{"formula": "half-Heusler VCoSn", "sg": "F-43m", "xc": "r²SCAN", "E_form [eV per atom]": -0.09}
{"formula": "NdCrBeB3", "sg": "Cmmm", "xc": "r²SCAN", "bulk modulus B [GPa]": 150}